Calculated properties

CdInAlO4 in R3m, Ag on the Cd site (AgCd), 1 out of 4 by PBE0 => calculated largest eigenvalue gap in the neighborhood of the Fermi level 1.178 eV, calculated energy of the lowest unoccupied state relative to the highest occupied state 0.000 eV, total magnetic moment per cell 1 Bohr magnetons, largest atomic spin magnetic moment 0.283 Bohr magnetons
Pb2Si2GeC3 in Fmm2 by PBE (remark: doubtful: it includes the strain energy of another functional's geometry) => enthalpy of formation 0.75 eV/atom
HfTaAlC in P-3m1 by LAK => N(E) within ~0.4 eV of EF 0.291 states/eV per atom
NiCu2Al3 in P-3m1, (10-10)-oriented surface, film 14.3 angstroms in thickness by PBEsol => N(E) within ~0.2 eV of EF 0.263 states/eV per atom
MnCoNi2B2 in Fmm2 by MACE-MPA-0 (machine-learned potential) => volume 8.8 Å3/atom
NiAs-type MnSb in P63/mmc by PBEsol => magnetization M 1.60 μB per atom; vs expt.: saturation moment per atom = 1.75 μB (0 K)
Mg2Zn2SnSiO8 in Imm2 by MACE-MPA-0+D3(BJ) (machine-learned potential) => compression modulus 163 GPa
Mg2In3AlO8 in R-3m by PBEsol => enthalpy of formation -2.21 eV/atom